hybrid DFT (HSE06) predicts that a two-dimensional crystal of MnPSe3 has a largest spin moment on one atom of 4.428 μB.

DFT (PBE) predicts that NbMnLiO4 (space group P4322) has a largest spin moment on one atom of 4.401 μB.

DFT (PBEsol) gives TaCrO4 (space group Pmn21) a largest spin moment on one atom of 2.281 μB.

DFT (r2SCAN) predicts that CuFeTi2O6 (space group R3) has a largest spin moment on one atom of 3.816 μB.

hybrid DFT (HSE06) predicts that a two-dimensional crystal of GeCrTe3 (space group R-3) (1 layer) has a largest spin moment on one atom of 3.400 μB.

DFT (PBE) predicts that Pb substituting for Ga in a sheet of GaS (1 in 18) has a largest spin moment on one atom of 0.136 μB.

PBEsol+U gives the (010) surface of CrF2 (space group P21/c) (9.3 Å film) a largest spin moment on one atom of 3.753 μB.

DFT (PBEsol) predicts that neutral antisite molybdenum on the sulfur sublattice (Mo_S) (next to 2 Mo and 1 W) in a sheet of MoW2S6 (27-atom cell) (remark: doubtful) has a largest spin moment on one atom of 1.387 μB.

DFT (r2SCAN) predicts that MoVS2Te2 (space group P-6m2) has a largest spin moment on one atom of 1.255 μB.

DFT (PBEsol) predicts that Mg7Ge7CN13 (space group R3) has a largest spin moment on one atom of 0.266 μB.

vdW-DF-cx gives a two-dimensional crystal of CdCl2-type CoCl2 (4 layers) a largest spin moment on one atom of 2.459 μB.

DFT (PBE) gives NbZrHfTiO8 (space group Pmmm) (remark: doubtful: the run may have ended in a false, metastable or unconverged electronic or spin state) a largest spin moment on one atom of 0.000 μB.